Simulation summary

gas-phase protolysis Pt(CH3)2CpF + HF → Pt(CH3)CpF2 + CH4 by PBE0-D3(BJ)//ωB97X-D3(BJ) (remark: the same calculation in ωB97M-V missed its lab check on transition metals' reaction enthalpies) -> reaction enthalpy at 298 K 31.6 kJ/mol
the gas-phase ligand exchange Ir(Me-amd)(CO)2 + Al(CH3)3 → Ir(CH3)(CO)2 + Al(Me-amd)(CH3)2, Me-amd: N,N'-dimethylacetamidinate by r²SCAN-D4//ωB97X-D3(BJ) (remark: not checked against measurements) -> reaction enthalpy at 298 K 26.1 kJ/mol
gas-phase ligand exchange Pt(CH3)3Cp + Al(CH3)3 → Pt(CH3)4 + Al(CH3)2Cp by ωB97M-V//ωB97X-D3(BJ) (remark: not checked against measurements) -> reaction enthalpy at 298 K 128.2 kJ/mol, Gibbs energy of reaction at 100 °C and 1 bar 124.9 kJ/mol, Gibbs energy of reaction at 200 °C and 1 bar 123.5 kJ/mol, Gibbs energy of reaction at 300 °C and 1 bar 122.1 kJ/mol, Gibbs energy of reaction at 400 °C and 1 bar 120.6 kJ/mol
gas-phase reaction MoCl$_{4}$F + HF → MoCl$_{3}$F$_{2}$ + HCl by CCSD(T)//ωB97X-D3(BJ) (remark: the same calculation in ωB97M-V missed its lab check on transition metals' reaction enthalpies) -> reaction enthalpy at 298 K -1.0 kJ/mol